Computed values

CdSO4·H2O (P21/c) / r²SCAN / elastic stiffness C46 -5.8 GPa
Ca1 N6 Ti4 (Cmcm) / r²SCAN / elastic stiffness C44 135 GPa / elastic stiffness C55 122 GPa / elastic stiffness C66 139 GPa
BaMg5Pt2 (Immm) / r²SCAN / elastic stiffness C11 71.4 GPa / elastic stiffness C12 35.5 GPa / elastic stiffness C13 30.0 GPa / elastic stiffness C22 97.2 GPa / elastic stiffness C23 32.1 GPa / elastic stiffness C33 65.4 GPa
Mg1 O6 V2 Zr1 (P1) / r2SCAN+U / elastic stiffness C45 6.7 GPa / elastic stiffness C46 3.3 GPa / elastic stiffness C56 1.9 GPa
Fe1 La1 O6 Ti1 Zn1 (Pc) / r2SCAN+U / elastic stiffness C44 61.6 GPa / elastic stiffness C55 79.2 GPa / elastic stiffness C66 64.0 GPa / elastic stiffness C15 0.5 GPa / elastic stiffness C25 0.2 GPa / elastic stiffness C35 2.9 GPa
Hf1 Mo4 Ta3 (P4/mmm) / r²SCAN / elastic stiffness C11 291 GPa / elastic stiffness C12 207 GPa / elastic stiffness C13 159 GPa / elastic stiffness C33 330 GPa / elastic stiffness C44 42.3 GPa / elastic stiffness C66 79.4 GPa
Ni1 Pt2 Ta1 (Pmmn) / r²SCAN / elastic stiffness C44 94.9 GPa / elastic stiffness C55 84.3 GPa / elastic stiffness C66 69.3 GPa
Ge6 Nb2 V1 (C222) / r²SCAN / elastic stiffness C44 108 GPa / elastic stiffness C55 112 GPa / elastic stiffness C66 112 GPa
C9H9F3N2O3S (P21) / r2SCAN+rVV10 / elastic stiffness C46 2.2 GPa
Sb1 Se1 Te2 Y4 (P2/m) / r2SCAN+rVV10 / elastic stiffness C46 26.3 GPa
Ba3 La2 Te6 Y1 (C2/m) / r2SCAN+rVV10 / elastic stiffness C44 40.4 GPa / elastic stiffness C55 40.2 GPa / elastic stiffness C66 26.8 GPa / elastic stiffness C15 -18.8 GPa / elastic stiffness C25 18.9 GPa / elastic stiffness C35 0.0 GPa
ScMg2Al (Pmmm) / r²SCAN / elastic stiffness C11 67.1 GPa / elastic stiffness C12 64.3 GPa / elastic stiffness C13 44.7 GPa / elastic stiffness C22 109 GPa / elastic stiffness C23 12.0 GPa / elastic stiffness C33 114 GPa
cadmium selenide (CdSe) (P63mc) / r2SCAN+rVV10 / elastic stiffness C11 74.4 GPa / elastic stiffness C12 47.3 GPa / elastic stiffness C13 39.9 GPa / elastic stiffness C33 83.0 GPa / elastic stiffness C44 12.3 GPa
Mn1 O6 Ru1 Sr2 (I4/m) / r2SCAN+U / elastic stiffness C11 295 GPa / elastic stiffness C12 98.0 GPa / elastic stiffness C13 115 GPa / elastic stiffness C33 190 GPa / elastic stiffness C44 76.7 GPa / elastic stiffness C66 96.2 GPa
B1 Cs1 O11 P2 Zn4 (P21/m) / r²SCAN / elastic stiffness C44 5.0 GPa / elastic stiffness C55 11.2 GPa / elastic stiffness C66 33.8 GPa / elastic stiffness C15 8.1 GPa / elastic stiffness C25 10.5 GPa / elastic stiffness C35 11.1 GPa
Hf3Zr6N (Cmc21) / r²SCAN / elastic stiffness C11 193 GPa / elastic stiffness C12 74.2 GPa / elastic stiffness C13 66.1 GPa / elastic stiffness C22 193 GPa / elastic stiffness C23 66.9 GPa / elastic stiffness C33 197 GPa